Simulation summary

hexagonal Hf4AuGeC2 [P-6m2] was studied in PBEsol (remark: doubtful: the average over energy may be far from the value at the Fermi level itself, and can even change the other way), where its N(E) within ~0.2 eV of EF equals 0.452 states/eV per atom.
Within PBEsol, WV3C4 [P-6m2] is found to have a N(E) within ~0.2 eV of EF of 0.905 states/eV per atom, a Voigt–Reuss–Hill shear modulus of 170.8 GPa, a polycrystalline Young's modulus (Hill) of 435.2 GPa, a c11 of 519.6 GPa, a c12 of 195.5 GPa and a c13 of 176.2 GPa.
Within HSE03, Cu2Al3 [P-3m1] is found to have a N(E) within ~0.2 eV of EF of 0.211 states/eV per atom.
orthorhombic Ba2Cu2In [Immm] was studied in r2SCAN+SOC, where its N(E) within ~0.2 eV of EF equals 0.672 states/eV per atom.
Within vdW-DF3-opt1, cubic V3Mo5 [Im-3m] is found to have a N(E) within ~0.2 eV of EF of 0.548 states/eV per atom.
Within SCAN, rhombohedral Y2AsTe [R-3m] (at the lattice parameters of Y2PTe) is found to have a N(E) within ~0.2 eV of EF of 0.348 states/eV per atom and an average band velocity magnitude at EF of 6.588 10⁵ m/s.
Within r²SCAN, tetragonal Sc5Ni3 [P4/mmm] is found to have a N(E) within ~0.2 eV of EF of 0.882 states/eV per atom.
Within r²SCAN, HfZrS2Te2 [P-3m1] (+1.5% biaxial strain in the (0001) plane, other dimensions held) is found to have a N(E) within ~0.2 eV of EF of 0.271 states/eV per atom.
Within r²SCAN, cubic Ba2CdIn [Fm-3m] is found to have a N(E) within ~0.2 eV of EF of 0.809 states/eV per atom and an average band velocity magnitude at EF of 4.534 10⁵ m/s.
SnSiGe2 [R3m] (at 0.5 GPa) was studied in r²SCAN, where its N(E) within ~0.2 eV of EF equals 0.020 states/eV per atom.
Within HSEsol, monoclinic ZrNb4 [C2/m] is found to have a N(E) within ~0.2 eV of EF of 1.202 states/eV per atom.
rhombohedral Rb4PbP2 [R-3m] was studied in HISS, where its N(E) within ~0.2 eV of EF equals 0.878 states/eV per atom.
SrMgZnAl2 [I-4m2] (on the lattice of SrMgZnGa2) was studied in HISS, where its N(E) within ~0.2 eV of EF equals 0.351 states/eV per atom.
Within rVV10, MoVS2Se2 [P3m1] is found to have a N(E) within ~0.2 eV of EF of 0.272 states/eV per atom, a degree of spin polarisation around EF of -56.41 %, a Voigt–Reuss–Hill shear modulus of 28.65 GPa, a polycrystalline Young's modulus (Hill) of 72.31 GPa, a c11 of 165.2 GPa and a c12 of 47.68 GPa.
tetragonal niobium trialuminide [P4/mmm] was studied in r²SCAN, where its N(E) within ~0.2 eV of EF equals 0.411 states/eV per atom and its average band velocity magnitude at EF equals 6.116 10⁵ m/s.
Within WC, cubic Mn2RuSn [F-43m] is found to have a N(E) within ~0.2 eV of EF of 0.993 states/eV per atom, an average band velocity magnitude at EF of 2.098 10⁵ m/s, a degree of spin polarisation around EF of -49.28 % and a largest single-site spin moment (m_max) of 3.495 μB.